DFT results

## tetragonal Hf2NbSn (P4/mmm)
DFT (PBEsol) results
Debye temperature derived from elastic moduli: 264.7 K

## rhombohedral ZnGa4P4S (R3m)
DFT (PBEsol) results
Debye temperature derived from elastic moduli: 418.4 K

## monoclinic Ta3NbCN3 (Pm)
DFT (PBEsol) results
Debye temperature derived from elastic moduli: 615.9 K

## orthorhombic InGaPSb (P2221)
DFT (PBEsol) results
Debye temperature derived from elastic moduli: 265.5 K

## La3P2O (Immm)
HSE06 hybrid DFT results
Debye temperature derived from elastic moduli: 335.8 K

## orthorhombic Hf2ZrWN4 (Pmm2)
DFT (PBEsol) results
Debye temperature derived from elastic moduli: 535.8 K

## monoclinic La4C4SO3 (Cm)
DFT (PBEsol) results
Debye temperature derived from elastic moduli: 212.5 K

## orthorhombic RuNiCu2Al4 (Pmmm)
DFT (PBEsol) results
Debye temperature derived from elastic moduli: 488.3 K

## monoclinic BiSO3F (P21/m)
HSE06 hybrid DFT results
Debye temperature derived from elastic moduli: 195.0 K

## Sr6SnSiO2 (Fm-3m)
MACE-MPA-0 (machine-learned potential) results
Debye temperature derived from elastic moduli: 315.6 K

## cubic PtZnSi (F-43m)
DFT (PBEsol) results
Debye temperature derived from elastic moduli: 155.8 K

## orthorhombic K5H4Cl (Immm)
HSE06 hybrid DFT results
Debye temperature derived from elastic moduli: 290.6 K